First-principles data

Within r2SCAN meta-GGA, hexagonal SrIn2 (space group P63/mmc, no. 194) is found to have an absorptive part of the interband relative permittivity at 3 eV of 13 and an absorptive part of the interband relative permittivity at 5 eV of 3.3.